formula & symmetry & case & theory & result \\
\hline
Y3Sc2Ga3N8 & Cm & on the lattice of Y3Sc2In3N8 & GGA-PBEsol & CBM effective mass 0.54 m0 \\
SnSi7C8 & P3m1, no. 156 & under biaxial strain of +2.4% in the (0001) plane & r²SCAN & directional harmonic mean hole mass ⟨1/mh*⟩⁻¹ 0.629 m0; energy difference ΔE with respect to the unstrained lattice 20.99 meV/atom; mean biaxial stress (tension positive) 12.13 GPa \\